Simulation summary

tetragonal Hf5Fe2Au [I4/mcm], neutral Fe-site vacancy, supercell of 32 atoms by mBEEF → density of states within about 0.4 eV of the Fermi level 0.881 states/eV per atom